First-principles data

| compound | space group | expt. | theory | heat of formation [eV atom⁻¹] |
|---|---|---|---|---|
| Sc4SiTe3 | #194 | - | r2SCAN+rVV10 | -1.25 |
| DyPt2Ge2 | #139 | - | r2SCAN+rVV10 | -0.87 |
| Hg2BeTe3 | Cc | - | r2SCAN+rVV10 | -0.25 |
| BaPtO3 | P63mc | - | r2SCAN | -1.72 |
| Y2Bi | #139 | - | r2SCAN+rVV10 | -0.76 |
| Ca9Fe2N8 | C2/m | - | r2SCAN | -0.88 |
| Zn3In2O6 | #1 | - | HSE06 | -1.55 |
| BiSbTe3 | #166 | - | rev-vdW-DF2 | -0.17 |
| FeCo4 | #87 | - | r2SCAN | -0.08 |
| NaNiB3O7 | #67 | - | r2SCAN+U | -2.12 |
| LaNi2Si2 | #129 | - | r2SCAN | -0.78 |
| AlSe | P63/mmc | - | optB86b-vdW | -0.73 |
| YGa3 | #194 | - | r2SCAN | -0.58 |
| Ge3As2P | #12 | - | r2SCAN | -0.05 |
| Zn2SiO4 | I-42d | Zn2SiO4 (willemite, R-3): formation enthalpy = -391.9 kcal/mol, or -2.428 eV/atom (298 K) | r2SCAN | -2.25 |
| Li2SrSiSe4 | #121 | - | r2SCAN | -1.39 |